DFT results

Calculations on a neutral Co vacancy in CoNiSi [Pnma] (Co-rich) with r²SCAN yield a formation energy of 0.9 eV.